DFT results

PBEsol gives the (110) surface of wolframite-type MgMoO4 in P2/c (3.6 Å film) an EA of 3.4 eV.
r²SCAN+D3(BJ) gives a neutral Ga-on-Se antisite defect (site 2 of 4) in In3GaSe2S2 in P3m1 (48-atom simulation cell, with respect to the elemental phases) a defect formation energy of 3.3 eV.
r2SCAN gives the V3C (110) surface in Cmcm (d_slab = 8.4 Å) an avg. NN distance rNN of 2.144 angstrom, a distance between the top and bottom atomic planes of the slab of 7.495 angstrom and a shortest interatomic distance of 2.091 angstrom.
HSEsol+SOC gives the (11-20) surface of LaTaSi3 in P63/mmc (9.3 Å film) a calculated VBM–CBM gap of 0.0 eV.
DD-r²SCANH predicts that Cr substituting for Zn in wurtzite ZnSe in P63mc (1 in 18) (remark: doubtful) has a calculated largest Eg near the Fermi energy of 1.812 eV and a calculated gap between the highest occupied and lowest unoccupied levels of 1.812 eV. Experimentally, undoped ZnSe (wurtzite, P63mc) has a band gap of 2.8 eV (0 K, direct).
r²SCAN+rVV10 predicts that substitutional Pb on the In site (site 6 of 6) in ordered InP0.375As0.625 in Cm (1-in-16 replacement) has a substitution energy E_sub of 1.5 eV.
PBEsol predicts that the MnCo3Ga4 (110) surface in P4/mmm (d_slab = 7.9 Å) has a surface energy γ of 1.8 J/m².
HSE12+SOC gives a (100) film of SrMgAg (about 9 Å thick (on the ordered crystal's own axes), with Cd for the outermost Ag) a WF of 3.0 eV.
PBEsol gives LaBiO3 in P21/c an E_form of -2.3 eV atom⁻¹.
PET-MAD-S 1.6 (machine-learned potential) predicts that Hf3ZrPd4Cu4In4 in P-43m has a volume of 17 A^3/atom.
HSE06 gives a neutral S vacancy in NaAg3S2 in Fd-3m (24-atom host supercell) a calculated largest Eg near the Fermi energy of 1.162 eV and a calculated gap between the highest occupied and lowest unoccupied levels of 1.162 eV.
PBEsol predicts that a neutral Al vacancy (8-fold site) in Ni3Cu3Al2 in R3m (32-atom host supercell) has a D(E) averaged from about 0.4 eV below to about 0.4 eV above EF of 0.590 states/eV per atom.
r2SCAN gives CrFe4Ir4 in I4/mmm (remark: doubtful) a C13 of 170.8 GPa, a C33 of 290.9 GPa, a C44 of 136.2 GPa, a maximum spin magnetic moment on a single atom of 3.095 Bohr magnetons, a Poisson's ratio from the Hill-averaged bulk and shear moduli of 0.318 and an isotropic aggregate VP of 4.887 km s⁻¹.
r2SCAN predicts that Ca substituting for Ba in BaLaTi2O5 in P4/mmm (1 in 4) has a D(E) averaged from about 0.4 eV below to about 0.4 eV above EF of 0.349 states/eV per atom.
optB88-vdW gives the SrFeB (100) surface in P4/nmm (d_slab = 7.4 Å) a calculated VBM–CBM gap of 0.0 eV.
HSE06 predicts that CrPd4Au4 in I4/mmm (remark: not the ground state; doubtful: it includes the strain energy of another functional's geometry) has an E_form of -0.2 eV atom⁻¹.
BEEF-vdW predicts that neutral interstitial C in YZr2Ga9 in P4/mmm (24-atom simulation cell, with respect to the elemental phases) (remark: doubtful: it includes the strain energy of another functional's geometry) has a defect formation energy of 2.1 eV.
HISS gives the YNb2B6 (10-10) surface in P6/mmm (d_slab = 14.1 Å) a WF of 5.3 eV.
HSE06 gives the LaAlO3 (010) surface in C2/c (d_slab = 9.8 Å) (remark: doubtful: it includes the strain energy of another functional's geometry) a surface energy γ of 1.1 J/m².
r²SCAN-L predicts that Pd substituting for Mo in MoP2 in Cmc21 (1 in 12) (remark: doubtful: it includes the strain energy of another functional's geometry) has a substitution energy E_sub of 2.2 eV.
HSE06 gives a neutral Ti vacancy (site 2 of 2) in HfTi2O6 in Cm (36-atom host supercell) (remark: doubtful: the cell isn't fully relaxed) a calculated largest Eg near the Fermi energy of 2.063 eV, a calculated gap between the highest occupied and lowest unoccupied levels of 2.063 eV, a net spin magnetic moment per cell of 4 Bohr magnetons and a maximum spin magnetic moment on a single atom of 0.821 Bohr magnetons.
MGGAC predicts that ordered Mg2In2.5Ga0.5 in P4/mmm has a D(E) averaged from about 0.4 eV below to about 0.4 eV above EF of 0.362 states/eV per atom.
r2SCAN gives Hf substituting for Cu in B2 PdCu in Pm-3m (1 in 16) a D(E) averaged from about 0.4 eV below to about 0.4 eV above EF of 0.423 states/eV per atom.
r2SCAN gives substitutional Pb on the In site (site 3 of 7) in In7N3P3As in Cm (1-in-14 replacement) a cell length a of 13.04 angstrom, a length of lattice vector b of 3.931 angstrom, a cell length c of 11.77 angstrom, a d_avg (doped site to nearest atom) of 2.271 angstrom and a per-atom volume change ΔV/V0 of 1.490 %.
HSE06+D3(BJ) predicts that GaAl2P3 in P3m1 has a calculated largest Eg near the Fermi energy of 2.272 eV and a calculated gap between the highest occupied and lowest unoccupied levels of 2.272 eV.
HSE06 gives the (010) surface of Bi3InS6 in P21/m (4.0 Å film) a calculated direct band gap of 2.189 eV.
PET-MAD-S 1.6 (machine-learned potential) predicts that Mg5Y in P4/mmm has an E_form of 0.0 eV atom⁻¹.
PBEsol predicts that ScRhAu2 in I-4m2 has a bulk modulus K of 171 GPa.
r2SCAN predicts that a neutral Cr vacancy in AuCr4GaS8 in F-43m (28-atom host supercell) (remark: not the ground state) has a net spin magnetic moment per cell of 18.01 Bohr magnetons and a maximum spin magnetic moment on a single atom of 2.873 Bohr magnetons.
HSE12s predicts that a neutral Zn interstitial in MgLa2Pt3Zn4 in P-4m2 (30-atom cell) has a D(E) averaged from about 0.4 eV below to about 0.4 eV above EF of 0.432 states/eV per atom.
HISS predicts that substitutional As on the N site (next to 2 Mg and 4 Zr) in MgZr3N4 in I4/mmm (1-in-20 replacement) has a D(E) averaged from about 0.4 eV below to about 0.4 eV above EF of 0.173 states/eV per atom.
r2SCAN predicts that substitutional Ti on the Sc site (site 1 of 3) in Sc3Zr in C2/m (1-in-24 replacement) has a substitution energy E_sub of 0.2 eV.